DFT results

Compound; Symmetry; Functional; Density of states within about 0.2 eV of the Fermi level [states/eV per atom]; Largest spin moment on one atom [μB]; Largest orbital moment on one atom, in size [μB]
Mg2Co2Ga; Immm; PBEsol+SOC; 0.590; 0.622; 0.044